DFT results

1. Ta2Se3 (space group P21/m): r2SCAN meta-GGA shortest Ta–X distance (X in the first shell) 2.514 angstrom, d_max from Ta to its first coordination shell 3.073 angstrom